First-principles data

In6TaVO8 in Pmm2, +1.6% biaxial strain in the (001) plane / r2SCAN / atomic volume: 19 Å³ per atom